MACE-MPA-0 (machine-learned potential) gives Ir2MoO8W (space group Pmmm, no. 47) (remark: doubtful: it relaxed to a cell whose proportions differ from the given one's by over 8%) an incompressibility of 225 GPa.
DFT-PBEsol predicts that Cd3HgS3Se (space group P3m1, no. 156) has an incompressibility of 58 GPa.
DFT-PBEsol predicts that Cd2MgTe3 (space group P3m1, no. 156) has an incompressibility of 40 GPa.
rev-vdW-DF2 gives 3R-tungsten disulphide (space group R3m, no. 160) an incompressibility of 59 GPa. Measurements on WS2 (P63/mmc) find a bulk modulus of 61 GPa.
SevenNet-0+D3(BJ) (machine-learned potential) gives wurtzite ZnSe (space group P63mc) (started as wurtzite) an incompressibility of 64 GPa. In the lab, ZnSe (zincblende, F-43m) shows a bulk modulus of 64.7 GPa (low-temperature limit).
SevenNet-l3i5 (machine-learned potential) predicts that ZnHf2O5 (space group Cmcm) has an incompressibility of 150 GPa.
RPBE predicts that tungsten trisulphide (space group Pm-3m, no. 221) has an incompressibility of 92 GPa.
SevenNet-0 (machine-learned potential) predicts that Al2GaInO6 (space group R32, no. 155) (R32 order with 100% unlike pairs) has an incompressibility of 197 GPa.
DFT-PBE predicts that CaCdClP (space group Pmm2, no. 25) has an incompressibility of 40 GPa.
DFT (r2SCAN) predicts that C (space group Fd-3m) has an incompressibility of 450 GPa. Experiment gives it a bulk modulus of 443 GPa (diamond, 298 K).
MACE-MPA-0 (machine-learned potential) predicts that MnCo2NiB4 (space group Pm) has an incompressibility of 238 GPa.
SevenNet-l3i5+D3(BJ) (machine-learned potential) gives Zn2HfSiO6 (space group R3) an incompressibility of 218 GPa.